Calculations on Be on Si's site next to Ti on Si's site in 4H-SiC (P63mc) (in its lowest form at each charge) with DD-r²SCAN (remark: not checked against measurements) yield a relaxation volume (charge -1, Fermi level at the valence band top) of 5.0 Å³, a relaxation volume (charge -1, Fermi level at the conduction band bottom) of 4.6 Å³, a slope of the formation energy with tensile biaxial strain in the (001) plane (charge -1, Fermi level at the valence band top) of -152 meV/%, a slope of the formation energy with tensile strain under uniaxial stress along [100] (charge -1, Fermi level at the valence band top, minimum over orientations) of -70 meV/% and a slope of the formation energy with tensile strain under uniaxial stress along [100] (charge -1, Fermi level at the valence band top, maximum over orientations) of -51 meV/%. Calculations on the vacancy-Ga pair (V_Mg–Ga_Mg) in MgO (No. 225) (lowest-energy structure taken separately for each charge) with DD-r²SCAN (remark: not checked against measurements) yield a relaxation volume (charge -1, Fermi level at the valence band top) of 0.4 Å³, a relaxation volume (charge -1, Fermi level at the conduction band bottom) of -10.0 Å³, a slope of the formation energy with tensile biaxial strain in the (001) plane (charge -1, Fermi level at the valence band top, minimum over orientations) of -12 meV/%, a slope of the formation energy with tensile biaxial strain in the (001) plane (charge -1, Fermi level at the valence band top, maximum over orientations) of 5 meV/%, a slope of the formation energy with tensile strain under uniaxial stress along [110] (charge -1, Fermi level at the valence band top, minimum over orientations) of -6 meV/% and a slope of the formation energy with tensile strain under uniaxial stress along [110] (charge -1, Fermi level at the valence band top, maximum over orientations) of 11 meV/%. With r²SCAN, we obtain for the Mg-As pair (Mg_Ga–As_Ga) in zinc blende GaAs (lowest-energy structure taken separately for each charge) a relaxation volume (charge -1, Fermi level at the valence band top) of 18.0 Å³, a relaxation volume (charge -1, Fermi level at the conduction band bottom) of 0.3 Å³, a slope of the formation energy with tensile biaxial strain in the (001) plane (charge -1, Fermi level at the valence band top, minimum over orientations) of -96 meV/%, a slope of the formation energy with tensile biaxial strain in the (001) plane (charge -1, Fermi level at the valence band top, maximum over orientations) of -88 meV/%, a slope of the formation energy with tensile strain under uniaxial stress along [110] (charge -1, Fermi level at the valence band top, minimum over orientations) of -65 meV/% and a slope of the formation energy with tensile strain under uniaxial stress along [110] (charge -1, Fermi level at the valence band top, maximum over orientations) of -21 meV/%. With DD-r²SCAN, we obtain for Nb on Zr's site next to interstitial H in monoclinic ZrO2 (P21/c) (in its lowest form at each charge) (remark: not checked against measurements) a relaxation volume (charge +1, Fermi level at the valence band top) of -3.0 Å³ and a relaxation volume (charge +1, Fermi level at the conduction band bottom) of -2.7 Å³. Calculations on a substitutional Bi impurity at the Si site in sinoite (Si₂N₂O) (lowest-energy structure taken separately for each charge) with r²SCAN (remark: not checked against measurements) yield a relaxation volume (charge +1, Fermi level at the valence band top) of 9.0 Å³, a relaxation volume (charge +1, Fermi level at the conduction band bottom) of 19.7 Å³, a slope of the formation energy with tensile biaxial strain in the (001) plane (charge +1, Fermi level at the valence band top) of -131 meV/% and a slope of the formation energy with tensile strain under uniaxial stress along [100] (charge +1, Fermi level at the valence band top) of -63 meV/%. Calculations on the N-C pair (N_O–C_O) in alpha-Al₂O₃ (No. 167) (lowest-energy structure taken separately for each charge) with DD-r²SCAN (remark: not checked against measurements) yield a relaxation volume (charge 0) of 6.5 Å³. With HSE, we obtain for the Ge-Be pair (Ge_C–Be_C) in diamond (C) (lowest-energy structure taken separately for each charge) a relaxation volume (charge 0) of 10.9 Å³, a slope of the formation energy with tensile biaxial strain in the (001) plane (charge 0) of -565 meV/%, a slope of the formation energy with tensile strain under uniaxial stress along [110] (charge 0, minimum over orientations) of -403 meV/% and a slope of the formation energy with tensile strain under uniaxial stress along [110] (charge 0, maximum over orientations) of -156 meV/%. With DD-r²SCAN, we obtain for the H-Sr pair (Hᵢ–Sr_Hf) in ferroelectric orthorhombic HfO₂ (lowest-energy structure taken separately for each charge) (remark: not checked against measurements) a relaxation volume (charge -3, Fermi level at the valence band top) of 17.4 Å³, a relaxation volume (charge -3, Fermi level at the conduction band bottom) of 12.0 Å³, a slope of the formation energy with tensile biaxial strain in the (001) plane (charge -3, Fermi level at the valence band top) of -238 meV/% and a slope of the formation energy with tensile strain under uniaxial stress along [100] (charge -3, Fermi level at the valence band top) of -24 meV/%. With r²SCAN, we obtain for the Hf-B pair (Hf_Al–B_Al) in wurtzite AlN (lowest-energy structure taken separately for each charge) (remark: not checked against measurements) a relaxation volume (charge 0) of -1.4 Å³, a slope of the formation energy with tensile biaxial strain in the (001) plane (charge 0) of -53 meV/%, a slope of the formation energy with tensile strain under uniaxial stress along [100] (charge 0, minimum over orientations) of -47 meV/% and a slope of the formation energy with tensile strain under uniaxial stress along [100] (charge 0, maximum over orientations) of 2 meV/%. With HSE, we obtain for the Sc-Sc pair (Sc_Hf–Sc_Hf) in ordered Hf₀.₅Zr₀.₅O₂ (No. 7) (ordered alloy, ground-state structure in each charge state) (remark: not checked against measurements) a relaxation volume (charge 0) of 3.5 Å³, a slope of the formation energy with tensile biaxial strain in the (001) plane (charge 0) of 2 meV/% and a slope of the formation energy with tensile strain under uniaxial stress along [100] (charge 0) of 49 meV/%. With DD-r²SCAN, we obtain for the vacancy-Ca pair (V_N–Ca_Ga) in wurtzite GaN (No. 186) (lowest-energy structure taken separately for each charge) (remark: not checked against measurements) a relaxation volume (charge +2, Fermi level at the valence band top) of 14.4 Å³, a relaxation volume (charge +2, Fermi level at the conduction band bottom) of 26.4 Å³, a slope of the formation energy with tensile biaxial strain in the (001) plane (charge +2, Fermi level at the valence band top) of -384 meV/%, a slope of the formation energy with tensile strain under uniaxial stress along [100] (charge +2, Fermi level at the valence band top, minimum over orientations) of -134 meV/% and a slope of the formation energy with tensile strain under uniaxial stress along [100] (charge +2, Fermi level at the valence band top, maximum over orientations) of -127 meV/%. With HSE, we obtain for the C-Al pair (C_O–Al_Si) in α-quartz SiO₂ (No. 154) (lowest-energy structure taken separately for each charge) (remark: depends on the cell's size; not checked against measurements) a relaxation volume (charge +1, Fermi level at the valence band top) of -3.5 Å³, a relaxation volume (charge +1, Fermi level at the conduction band bottom) of 13.4 Å³, a slope of the formation energy with tensile biaxial strain in the (001) plane (charge +1, Fermi level at the valence band top) of -50 meV/%, a slope of the formation energy with tensile strain under uniaxial stress along [100] (charge +1, Fermi level at the valence band top, minimum over orientations) of -107 meV/% and a slope of the formation energy with tensile strain under uniaxial stress along [100] (charge +1, Fermi level at the valence band top, maximum over orientations) of 74 meV/%. Calculations on the vacancy-Sn pair (V_Ga–Sn_In) in CuAu-type In₀.₅Ga₀.₅As (ordered alloy, ground-state structure in each charge state) with r²SCAN (remark: not checked against measurements) yield a relaxation volume (charge -2, Fermi level at the valence band top) of -14.3 Å³, a relaxation volume (charge -2, Fermi level at the conduction band bottom) of -45.1 Å³, a slope of the formation energy with tensile biaxial strain in the (001) plane (charge -2, Fermi level at the valence band top) of 90 meV/%, a slope of the formation energy with tensile strain under uniaxial stress along [100] of the tetragonal cell (charge -2, Fermi level at the valence band top, minimum over orientations) of 43 meV/% and a slope of the formation energy with tensile strain under uniaxial stress along [100] of the tetragonal cell (charge -2, Fermi level at the valence band top, maximum over orientations) of 46 meV/%. Calculations on interstitial Ni in BN (F-43m) (in the lowest form on its migration path) with GGA-PBEsol (remark: not checked against measurements) yield a relaxation volume (charge 0) of 14.9 Å³. With r²SCAN, we obtain for Be on B's site next to C on As's site in cubic BAs (F-43m) (in its lowest form at each charge) (remark: not checked against measurements) a relaxation volume (charge 0) of -10.0 Å³, a slope of the formation energy with tensile biaxial strain in the (001) plane (charge 0) of 135 meV/%, a slope of the formation energy with tensile strain under uniaxial stress along [110] (charge 0, minimum over orientations) of 43 meV/% and a slope of the formation energy with tensile strain under uniaxial stress along [110] (charge 0, maximum over orientations) of 90 meV/%. With GGA-PBEsol, we obtain for an Au interstitial defect in cubic Sc₂O₃ (in the most stable geometry along its diffusion pathway) (remark: a rival form or path lies close; not checked against measurements) a relaxation volume (charge +1, Fermi level at the valence band top) of 14.3 Å³ and a relaxation volume (charge +1, Fermi level at the conduction band bottom) of 15.3 Å³. With r²SCAN, we obtain for B trapped at a vacancy of Mo in Mo2C (Pbcn) (B next to 1 C and 4 Mo) (remark: rough, from a coarse k-mesh) a relaxation volume of -1.0 Å³. With r²SCAN, we obtain for Ar bound to the Si vacancy in Ti₅Si₃ (No. 193) (Ar coordinated by 8 Ti) (remark: rough, from a coarse k-mesh) a relaxation volume of 7.3 Å³. Calculations on the Mg-Fe pair (Mg_Ga–Fe_Ga) in beta-Ga₂O₃ (lowest-energy structure taken separately for each charge) with HSE (remark: not checked against measurements) yield a relaxation volume (charge 0) of 1.8 Å³. With r²SCAN, we obtain for a substitutional W impurity at the Cd site in zinc blende CdTe (No. 216) (lowest-energy structure taken separately for each charge) (remark: not checked against measurements) a relaxation volume (charge +1, Fermi level at the valence band top) of -3.1 Å³, a relaxation volume (charge +1, Fermi level at the conduction band bottom) of 9.7 Å³, a slope of the formation energy with tensile biaxial strain in the (001) plane (charge +1, Fermi level at the valence band top) of 5 meV/%, a slope of the formation energy with tensile strain under uniaxial stress along [110] (charge +1, Fermi level at the valence band top, minimum over orientations) of -8 meV/% and a slope of the formation energy with tensile strain under uniaxial stress along [110] (charge +1, Fermi level at the valence band top, maximum over orientations) of 13 meV/%. Calculations on the H-La pair (Hᵢ–La_Zr) in zircon (ZrSiO₄) (lowest-energy structure taken separately for each charge) with HSE (remark: not checked against measurements) yield a relaxation volume (charge +2, Fermi level at the valence band top) of 20.0 Å³ and a relaxation volume (charge +2, Fermi level at the conduction band bottom) of 28.8 Å³. With DD-r²SCAN, we obtain for the N-Hf pair (N_O–Hf_La) in A-type La₂O₃ (lowest-energy structure taken separately for each charge) (remark: not checked against measurements) a relaxation volume (charge +3, Fermi level at the valence band top) of 3.0 Å³ and a relaxation volume (charge +3, Fermi level at the conduction band bottom) of 4.5 Å³. Calculations on Zn on Sn's site next to a vacancy of O in rutile SnO2 (P42/mnm) (in its lowest form at each charge) with DD-r²SCAN (remark: not checked against measurements) yield a relaxation volume (charge +1, Fermi level at the valence band top) of 1.8 Å³ and a relaxation volume (charge +1, Fermi level at the conduction band bottom) of 10.4 Å³. With r²SCAN, we obtain for the N-Sb pair (Nᵢ–Sb_Si) in Si-I (lowest-energy structure taken separately for each charge) a relaxation volume (charge +1, Fermi level at the valence band top) of 17.6 Å³, a relaxation volume (charge +1, Fermi level at the conduction band bottom) of 14.7 Å³, a slope of the formation energy with tensile biaxial strain in the (001) plane (charge +1, Fermi level at the valence band top, minimum over orientations) of -215 meV/%, a slope of the formation energy with tensile biaxial strain in the (001) plane (charge +1, Fermi level at the valence band top, maximum over orientations) of 26 meV/%, a slope of the formation energy with tensile strain under uniaxial stress along [110] (charge +1, Fermi level at the valence band top, minimum over orientations) of -108 meV/% and a slope of the formation energy with tensile strain under uniaxial stress along [110] (charge +1, Fermi level at the valence band top, maximum over orientations) of 68 meV/%. With HSE, we obtain for a substitutional Co impurity at the Zn site in zinc blende ZnS (lowest-energy structure taken separately for each charge) (remark: not checked against measurements) a relaxation volume (charge 0) of -0.9 Å³, a slope of the formation energy with tensile biaxial strain in the (001) plane (charge 0) of 4 meV/% and a slope of the formation energy with tensile strain under uniaxial stress along [110] (charge 0) of 2 meV/%. With DD-r²SCAN, we obtain for the Si-Ca pair (Si_Y–Ca_Y) in cubic Y₂O₃ (No. 206) (lowest-energy structure taken separately for each charge) (remark: not checked against measurements) a relaxation volume (charge 0) of -10.4 Å³, a slope of the formation energy with tensile biaxial strain in the (001) plane (charge 0, minimum over orientations) of 42 meV/%, a slope of the formation energy with tensile biaxial strain in the (001) plane (charge 0, maximum over orientations) of 138 meV/%, a slope of the formation energy with tensile strain under uniaxial stress along [110] (charge 0, minimum over orientations) of 1 meV/% and a slope of the formation energy with tensile strain under uniaxial stress along [110] (charge 0, maximum over orientations) of 58 meV/%.